Simulation summary

Crystal & Symmetry & System & expt. & Functional & Result \\
\hline
Bi$_4$SnSb$_4$Se & I4, tetragonal & - & - & r²SCAN+rVV10 & transmittance of daylight through a film 10 nm thick 11 %; plasmonic quality −ε1/ε2 at 633 nm 0.60; reflectance at 633 nm 81 %; contrast of the reflectance between polarisations at 633 nm 13 points; mean ε2 of the transitions between bands from 800 to 2500 nm 95.3; mean absorption of a small sphere in water from 700 to 1350 nm 1.3 μm² per μm³ \\
VF2 & Pbca & - & VF2 (P42/mnm): density 3.96 g/cm³ (293 K) & r2SCAN & density 4.26 g/cm³; energy above competing phases 30 meV/atom; cohesive energy 5.16 eV/atom \\
VSmO$_4$ & P2$_1$/c, monoclinic & temperature: 300 & - & Boltzmann equation in r²SCAN+U & mean lattice thermal conductivity in r2SCAN+U at 300 K 2.33 W/(m K); lattice thermal conductivity in its worst direction at 300 K by the Boltzmann equation in r2SCAN+U 2.08 W/(m K); ratio of the best direction's lattice thermal conductivity to the worst's at 300 K by the Boltzmann equation in r2SCAN+U 1.23; mean width of the phonons, as a share of their frequency, in r2SCAN+U at 300 K 3.2 %; share of the lattice thermal conductivity that is tunnelling between modes at 300 K by the Boltzmann equation in r2SCAN+U 19.74 % \\
NbCdBa$_2$O$_6$ & Fm$\bar{3}$m, cubic & - & - & r2SCAN & shear modulus 59 GPa; Young's modulus 151 GPa \\
half-Heusler ScPtSb & F-43m & - & - & Meep, on r²SCAN+rVV10 with the gap of HSE06 & wire-grid extinction ratio at 248 nm 33.2 dB; wire-grid transmittance at 248 nm 44 % \\
GaBiO$_3$ & R3c, rhombohedral & - & - & a fit to the RPA's screening (on r²SCAN's bands) & inverse range of the screening 1.42 Å⁻¹ \\
Sc$_4$Ca$_3$O$_8$ & Cmcm, orthorhombic & (113) face & - & r2SCAN & surface energy 1.15 J/m² \\
AgMnLi & P4/nmm, tetragonal & - & - & r2SCAN & volume 16.0 Å³ per atom \\
Mg$_{11}$ZnN$_2$O$_{20}$H$_{14}$F$_8$ & P1, triclinic & - & - & r²SCAN+rVV10 & volume 9.7 Å³ per atom \\
chalcopyrite CuBSe$_2$ & - & - & - & HSEsol & calculated band gap 2.26 eV \\
CsTlAg2I4 & P4/mcc & element: Ag & - & r²SCAN+rVV10, harmonic & lowest optical phonon at Γ (negative if imaginary) by r2SCAN 25 cm⁻¹; highest phonon at Γ without the LO shift by r2SCAN 129 cm⁻¹; lowest phonon among the waves that double the cell (negative if imaginary) by r2SCAN 19 cm⁻¹; most imaginary phonon (negative, or 0 if there is none) by r2SCAN 0 cm⁻¹; top of the phonon spectrum by r2SCAN 129 cm⁻¹; mean phonon frequency by r2SCAN 64 cm⁻¹ \\
RhCo$_3$Mg$_6$Cu$_{13}$Sb$_3$O$_{26}$ & C2, monoclinic & - & - & r²SCAN+U & formation energy -1.52 eV per atom \\